We ran r²SCAN on Y2Ni4GaSi3(101) (space group #115) (ISPIN = 1) and found that its surface energy is 1.85 J/m2.

When ZnGaPS (space group #160) is calculated with r²SCAN, the lattice thermal conductivity in its best direction at 300 K by the Boltzmann equation in r2SCAN is 33.02 W/(m K).

When SnP2Se6 (space group #146) is calculated with r2SCAN+rVV10, the lattice thermal conductivity along a at 300 K by the Boltzmann equation in r2SCAN is 2.89 W/(m K), the lattice thermal conductivity along b at 300 K by the Boltzmann equation in r2SCAN is 2.89 W/(m K), the lattice thermal conductivity along c at 300 K by the Boltzmann equation in r2SCAN is 0.80 W/(m K), the free path beyond which half of the heat is carried at 300 K by the Boltzmann equation in r2SCAN is 46.7 nm, the mean lattice thermal conductivity with one isotope of each element at 300 K by the Boltzmann equation in r2SCAN is 2.23 W/(m K) and the share of the heat-carrying phonons' scattering that is by four-phonon collisions at 300 K by the Boltzmann equation in r2SCAN is 6.7 %.

When rock-salt yttrium monoantimonide is calculated with Eliashberg theory (on r2SCAN's linear response, with PBEsol's spin-orbit correction), the Sommerfeld coefficient γ in r2SCAN, with any correction for spin-orbit coupling is 0.56 mJ/(mol K²), the superconducting temperature by anisotropic Eliashberg theory in r2SCAN, with any correction for spin-orbit coupling is 0.0 K, the electron-phonon coupling λ is 0.09, the superconducting temperature by isotropic Eliashberg theory in r2SCAN, with any correction for spin-orbit coupling is 0.0 K, the product of λ and the phonons' mean square energy in r2SCAN, with any correction for spin-orbit coupling is 27 meV² and the logarithmic mean energy of the phonons that couple is 15.2 meV.